Calculated properties

Compound, Space group, Functional, Minimum Al–Sn interatomic distance [Å], Minimum Ca–Sn interatomic distance [Å]
CaAl2Sn2, P-3m1, r²SCAN, 2.74, 3.22